Within r²SCAN, AlMo₃ in Pm-3n, No. 223 (Cr₃Si prototype, [110] tensile loading, all other stresses zero) is found to have a volume change at 1% tensile strain of 0.4 %, a volume change at 2.5% tensile strain of 1.1 %, a volume change at 5% tensile strain of 2.3 %, a volume change at 7.5% tensile strain of 3.5 %, a volume change at 10% tensile strain of 4.7 % and a volume change at 12.5% tensile strain of 5.8 %.
Within r²SCAN, diamond (Fd-3m) with Ga on 3.12% of the C sites (5.5×10²¹ cm⁻³) (periodic array of neutral dopants, at the undoped r2SCAN lattice, no spin-orbit coupling) (remark: not checked against measurements; its carriers are neither clearly free nor bound; the valence band edge is ill-defined) is found to have a calculated ⟨E⟩ − Ev of the impurity band in the bandgap of 0.26 eV, a calculated lower edge of the in-gap impurity band relative to the VBM of -0.37 eV, a calculated upper limit of the impurity-induced band of gap states above the valence band maximum (VBM) of 0.94 eV, a filling fraction of the dopant-induced band in the gap of 59 %, a weight of the in-gap impurity states on the Ga site of 21 % and a degree of localisation of the in-gap impurity band on the atoms neighbouring Ga of 33 %.
Within r2SCAN+rVV10, the removal of one surface atom as GeI2(g) on initially bare Ge(100), with buckled dimers (p(2×2)), after adsorbing 9.4 I per nm² (1.28 nm² cell) (remark: not checked against measurements; a rebuilt layer, which a real surface needn't reach; an upper bound) is found to have a minimum removal energy over the sites sampled, any ligands coming from the surface of 1.41 eV.
Within scalar-relativistic LDA, a free pair of neutral lutetium and rhenium atoms (lowest-lying state found, measured from the free-atom dissociation limit) (remark: not checked against measurements) is found to have an interaction energy at a separation of 0.4 Å of 10108.1 eV, an interaction energy at a separation of 0.45 Å of 7041.2 eV, an interaction energy at a separation of 0.5 Å of 4951.5 eV, an interaction energy at a separation of 0.6 Å of 2512.8 eV, an interaction energy at a separation of 0.7 Å of 1341.3 eV and an interaction energy at a separation of 0.8 Å of 751.4 eV.
the reaction [Sc(C₃H₃O₄)(H₂O)₅]²⁺ ⇌ [Sc(C₃H₂O₄)(H₂O)₄]⁺ + H₂O + H⁺ in aqueous solution (ligand, in any protonation state: malonate) was studied in ωB97M-V/SMD//B3LYP-D4 with 12 explicit outer waters plus a DLPNO-CCSD(T) correction found without them (remark: the same calculation in ωB97M-V/SMD missed its lab check; the method's mean absolute error on like measurements is 1.9 log units), where its ionisation constant pKa at 25 °C equals -3.3.
Within RPBE, S segregant at the N-terminated Ru(0001)/TiN(111) coincidence interface (one solute per 1.01 nm² of interface, lattice-matched at 16:13 surface cells with a 13.9° twist, mismatch strain of 0.3% and 0.3% taken up by TiN) (remark: not checked against measurements; an idealized interface, with no sites tried inside the TiN) is found to have a segregation energy at the preferred site with respect to the substitutional position in bulk Ru (negative = exothermic) of -1.82 eV.
Within ωB97M-V/SMD//B3LYP-D4, HF-induced Si–Si bond scission in the silicon model cluster SiH(SiH₃)₂–SiH₃ in the aqueous phase (4 extra explicit H2O, [etchant] = 1 M, direct, adduct-free alternative to the lowest pathway found) (remark: this method missed its lab check) is found to have a Gibbs free energy of activation ΔG‡ at 25 °C for the greatest climb from the reactants or any previously reached minimum of 123.1 kJ/mol.
Within LAK on r2SCAN geometries, the metal atom (of those within 4 Å) whose 1s level changes most at interstitial H (charge +1) in amorphous InGaZnO4 of low density (5.53 g/cm³) (remark: such values missed their lab check, which had only other elements; a learned potential made the glass; some sites include a lasting rearrangement of the glass) is found to have an average absolute ¹¹⁵In quadrupole coupling constant C_Q over 12 sites occupied by In of 246 MHz, an unsigned quadrupolar coupling C_Q of the ¹¹⁵In nucleus, lowest value among 12 sites where the species is In of 159 MHz, a maximum magnitude of the ¹¹⁵In quadrupolar coupling constant C_Q over 12 In sites of 326 MHz, a site-to-site variation in the absolute ¹¹⁵In quadrupole coupling constant C_Q (1σ, 12 indium sites) of 47 MHz and a mean absolute nuclear quadrupole coupling constant C_Q of indium-115 across the 8 sites with 5 bonded oxygen neighbours of 260 MHz.